Simulation summary

When a surface Ir atom (bonded to 9 Ir, and to N of the adsorbate; 0.2 Å above the adsorbate-free surface's top heavy atom; one of 3 alike) beside intact adsorbed Ta(NtBu)(NEt2)3 on uncovered (111) face of iridium (at a coverage of 0.63/nm²) is calculated with r²SCAN+rVV10, the smallest bond length d(Ir–Ir) is 2.69 Å, the longest Ir–Ir bond length is 2.81 Å and the distance from surface Ir to the bonded N atom of the adsorbate is 2.18 Å.